Calculated properties

Sc4VRu5 in P4/mmm, neutral Ru vacancy (site 1 of 3), 40-atom cell, from the pure elements
functional: DFT-HSE06
remark: doubtful: it includes the strain energy of another functional's geometry
ΔEf: 1.3 eV

tetragonal Ti2WMn3 in #123, neutral antisite W on the Mn sublattice (8-fold site), 24-atom cell, from the pure elements
functional: PET-OMat-S (machine-learned potential)
ΔEf: 1.4 eV

orthorhombic CaAg2 in #74, neutral Ca vacancy, 24-atom cell, Ag-rich
functional: DFT-PBEsol
ΔEf: 1.8 eV

trigonal Ga3AlN3P in #156, neutral Ga vacancy (site 4 of 6), 48-atom cell, from the pure elements
functional: DFT (LDA)
remark: doubtful: it includes the strain energy of another functional's geometry
ΔEf: 5.6 eV

rhombohedral Y4TeSe2 in #166, neutral Se self-interstitial, 28-atom cell, from the pure elements
functional: MS0
remark: doubtful: it includes the strain energy of another functional's geometry
ΔEf: -3.3 eV

rhombohedral RbTbS2 in #166, neutral Tb vacancy, 28-atom cell, from the pure elements
functional: DFT-PBEsol
ΔEf: 7.7 eV

TaRhCu4 in F-43m, neutral H interstitial, 24-atom cell, from the pure elements
functional: DFT-HSE06
remark: doubtful: it includes the strain energy of another functional's geometry
ΔEf: 0.3 eV

rhombohedral Ag7Cu2 in #148, neutral Cu self-interstitial, 36-atom cell, Cu-rich
functional: DFT-r2SCAN
ΔEf: 1.4 eV

Ir2RhNiAl4 in P4mm, neutral Ni-on-Ir antisite (8-fold site), 32-atom cell, from the pure elements
functional: DFT-PBEsol
ΔEf: 0.7 eV

tetragonal Ca3Pd4Al4 in #121, neutral Ca vacancy (site 2 of 2), 33-atom cell, from the pure elements
functional: DFT-r2SCAN
ΔEf: 2.7 eV

Bi5SbS3Te6, neutral S vacancy (site 2 of 3) in a sheet, 30-atom cell, from the pure elements
functional: DFT-HSE06
remark: doubtful: it includes the strain energy of another functional's geometry
ΔEf: 1.1 eV

tetragonal CaCuPtGe2 in #119, neutral antisite Pt on the Ge sublattice, 25-atom cell, from the pure elements
functional: PET-OMat-S (machine-learned potential)
ΔEf: 0.0 eV